Simulation summary

## ZrNiAl (P-62m)
r2SCAN+rVV10 results
largest principal value of ωp: 4.68 eV
ωp,max/ωp,mid: 4.2